Calculated properties

La4Y4BiSb3 (I4mm) was studied in r2SCAN+SOC, where its E_form equals -1.0 eV atom⁻¹.

Within r2SCAN+rVV10, tritin tetroxide (Sn3O4) (P2_1/c) (+2% uniaxial strain along [001]) is found to have an energy difference ΔE with respect to the unstrained lattice of 1.752 meV/atom and a uniaxial stress σ (positive in tension) of 1.823 GPa.

CuAg2C3N3SeS2 (Cm) was studied in DFT-r2SCAN, where its mean shortest distance from S to any other atom equals 1.658 Å and its mean shortest distance from Se to any other atom equals 1.816 Å.

Within DFT-r2SCAN, Ba4MgZn3Ge4 (I-42m) is found to have a V/N of 27 Å³ per atom.

Within MACE-MPA-0 (machine-learned potential), MgFeNi2C (P4/mmm) (-1.5% uniaxial strain along [100]) is found to have an energy difference ΔE with respect to the unstrained lattice of 1.974 meV/atom and a uniaxial stress σ (positive in tension) of -3.852 GPa.

YAg2 (I4/mmm) was studied in LDA (VWN), where its near-Fermi-level density of states (DOS, window half-width ≈ 0.2 eV) equals 0.421 states/eV per atom and its average band velocity magnitude at E_F equals 5.741 10⁵ m/s.

CoRhO4 (P2/m) was studied in HISS, where its highest spin moment of any atom equals 1.019 μB.

Within vdW-DF-C09, TaTiPd2Cu2Al2 (P-4m2) is found to have a near-Fermi-level density of states (DOS, window half-width ≈ 0.2 eV) of 0.289 states/eV per atom.

MoW3N8 (P-6m2) was studied in DFT-HSE06, where its E_form equals -0.3 eV atom⁻¹.

Within HISS, CdIn4As4Se (R3m) is found to have a calculated VBM–CBM gap of 0.7 eV.

Within rVV10, Hf2Sn2Se3S5 (Cm) (remark: doubtful) is found to have a reciprocal of the direction-averaged inverse hole effective mass of 0.639 mₑ.

Within DFT-HSE06, SrLi2SiTe4 (I-42m) (+2.4% biaxial strain in the (001) plane) is found to have a lattice parameter along the a axis of 7.633 Å, a unit-cell parameter c of 8.426 Å, a crystal density of 4.330 g/cm^3, an average distance from each atom to its closest neighbor of 2.720 Å, a minimum first-shell distance around Sr of 3.474 Å and a maximum first-shell Sr–neighbour separation r_max of 3.617 Å.

Pb3ZnSe4 (P4/mmm) was studied in r2SCAN+SOC, where its V/N equals 27 Å³ per atom.

LaPtNiGa (R3m) was studied in DFT-PBEsol, where its calculated VBM–CBM gap equals 0.0 eV.

LiBeP (P-6m2) was studied in PET-MAD-S 1.6 (machine-learned potential), where its bulk modulus B equals 61 GPa.

Pb2AlNbO6 (Fm-3m) (+3.6% shear strain between [001] and [110]) was studied in DFT-PBEsol (remark: without LO-TO splitting), where its ω_max(Γ) equals 804 1/cm.

NaFeO6Cl (P312) was studied in MACE-MPA-0 (machine-learned potential) (remark: doubtful: it relaxed to a cell whose proportions differ from the given one's by over 8%), where its V/N equals 12 Å³ per atom.

zirconium tetrachloride (ZrCl4) (I-42m) was studied in rVV10, where its calculated lowest direct band-gap energy E_dir equals 4.149 eV.

Within DFT-r2SCAN, In2Ga3N5 (I-4m2) is found to have a crystal density of 6.527 g/cm^3, an average distance from each atom to its closest neighbor of 2.002 Å, a lattice parameter along the a axis of 3.307 Å, a unit-cell parameter c of 23.68 Å and a ⟨d_NN⟩ (N site, 4-fold coordination) of 2.037 Å.

Within DFT-PBEsol, Pd2In (R3m) is found to have a bulk resistivity at room temperature of 9 micro-ohm cm.

Within LAK, HfAl2 (Cmmm) is found to have a calculated VBM–CBM gap of 0.0 eV.

Within DFT-HSE06, SrPtTe (I41md) is found to have an E_form of -1.3 eV atom⁻¹.

Within DFT-HSE06, In3Al2P3As2 (R3m) (at 3 GPa) is found to have a calculated VBM–CBM gap of 1.6 eV.

InAlSe2 (C2/c) was studied in DFT-HSE06, where its V/N equals 28 Å³ per atom.